First-principles data

HSE06 hybrid DFT run on Ga2Al2N3P (R3m), (11-20) surface, 4.9 Å film finished: computed smallest direct gap = 1.867 eV
HSE03 run on GaMoO4 (I41md, no. 109) finished: maximum atom-resolved spin moment = 0.622 μB
r2SCAN meta-GGA run on CdGePAs (Cc, no. 9) finished: harmonic average of the effective mass of holes over crystal directions = 0.116 mₑ
HSE06 hybrid DFT run on HfAgKS3 (Cmcm, no. 63) finished: ρ = 5.060 g cm⁻³, nearest-neighbor distance averaged over all atoms = 2.599 Å, a = 3.796 Å, b = 14.47 Å, lattice constant c = 10.07 Å, Ag–neighbour distance averaged over the 4 closest atoms = 2.478 Å